DFT results

Crystal, Space group, System, measured, Theory, Remark, Result
spinel CdIn2O4, -, -, -, PBEsol+D3(BJ), -, calculated band gap 0.94 eV
Hf2SnPtSe8, P2/m, +2.4% strain applied along the [100] axis, -, HSE06+D3(BJ), -, density of electronic states g(E) within roughly 0.4 eV on either side of the Fermi level 0.108 states/eV per atom; E(ε) − E(0) 3.255 meV per atom; uniaxial stress (tension positive) 1.875 GPa
ordered Ti2CGe0.5Sn0.5, P-6m2, -, -, PBEsol, without LO-TO splitting, top zone-centre optical mode 636 cm^-1
Ti6IrPd, I4/mmm, -, -, PBEsol, -, density of electronic states g(E) within roughly 0.2 eV on either side of the Fermi level 1.148 states/eV per atom; G_VRH 66.89 GPa; polycrystalline Young's modulus (Hill) 175.4 GPa; elastic stiffness coefficient c11 247.9 GPa; elastic stiffness coefficient c12 102.8 GPa; elastic stiffness coefficient c13 124.7 GPa
NbS2, P6_3/mmc, -, NbS2 (phase not stated): density = 4.4 g/cm³, r2SCAN+D3(BJ), -, a-axis lattice constant 3.352 Å; c-axis lattice parameter 23.57 Å; crystal density 4.549 g/cm3; average nearest-neighbor distance 2.472 Å
CdSn2O5, Cmcm, -, -, SevenNet-l3i5 (machine-learned potential), -, G_VRH 40.59 GPa; polycrystalline Young's modulus (Hill) 110.3 GPa; Poisson's ratio (Voigt–Reuss–Hill average) 0.359; polycrystalline longitudinal sound velocity 5.519 km/s; polycrystalline transverse sound velocity 2.588 km/s; Debye temperature from elastic wave velocities 353.9 K
Sn2PtS3Se3, Cm, +2% (001) biaxial strain, -, rVV10, -, E(ε) − E(0) 6.873 meV per atom; mean in-plane stress σ∥ (positive = tensile) 2.270 GPa
MgF2, Pa-3, at 2 GPa, "MgF2 (P42/mnm) at ambient pressure: thermal conductivity = 14.7 W/(m K) (polycrystal, hot-pressed)", PET-OMat-S (machine-learned potential), -, average lattice thermal conductivity at room temperature 8.920 W m-1 K-1; average κL at room temperature (isotopically pure) 9.001 W m-1 K-1
B2NP, I-42d, -3.6% biaxial strain in the (001) plane, -, B3PW91, -, calculated band gap 3.34 eV
LuZrSbO6, P312, -, -, r2SCAN+D3(BJ), -, mean atomic volume 12.8 Å3/atom
Ti3RuAl3Sn2, P-62m, -, -, rev-vdW-DF2, -, ΔEf -0.33 eV/atom
MoP2, Cmc2_1, -2% (100) biaxial strain, -, r²SCAN, -, density of electronic states g(E) within roughly 0.2 eV on either side of the Fermi level 0.173 states/eV per atom; E(ε) − E(0) 15.64 meV per atom; mean in-plane stress σ∥ (positive = tensile) -8.610 GPa
ordered Mg0.4Zn0.6S0.2Te0.8, R3m, +1.5% (11-20) biaxial strain, -, MACE-MPA-0+D3(BJ) (machine-learned potential), -, mean atomic volume 28.8 Å3/atom
WRh, Pmma, +2.4% (010) biaxial strain, -, PET-OMat-S (machine-learned potential), without LO-TO splitting, top zone-centre optical mode 182 cm^-1
Li6S2Se, I4/mmm, -, -, r²SCAN, -, low-frequency dielectric constant 7.4
PdO2, P-3m1, -, -, r2SCAN+rVV10, -, effective mass of electrons 0.72 mₑ
Y2ZnSnN4, Pm, -, -, r²SCAN, doubtful, harmonic mean of the directional hole effective masses 0.248 mₑ
ZnCdSn3O8, Cm, -, -, r2SCAN+D3(BJ)-ATM, -, calculated Eg (direct) 1.906 eV
rutile VO2, P42/mnm, -, -, LDA, -, density of electronic states g(E) within roughly 0.2 eV on either side of the Fermi level 0.661 states/eV per atom; spin polarization around the Fermi energy 51.40 %; largest local spin magnetic moment μ_spin 0.793 μB
K3ClBr2, P-3m1, at 1 GPa, -, r2SCAN+D4, -, low-frequency dielectric constant 4.4
NbW2Pt3, P4/mmm, -, -, r²SCAN, -, mean atomic volume 15.6 Å3/atom
LaCrSi2, Cmcm, -, -, PBEsol, not the ground state, net spin moment 0.26 μB per atom
Cd6Te3S2Se, Cm, -, -, HSE06, -, highest Γ-point phonon frequency of the simulation cell 257.0 cm^-1; Cd6S5Se–Cd6Te5Se mixing energy (P31m endmembers as reference) 18.52 meV per atom
L12 TiAl3, -, -, -, HSEsol, -, density of electronic states g(E) within roughly 0.4 eV on either side of the Fermi level 0.428 states/eV per atom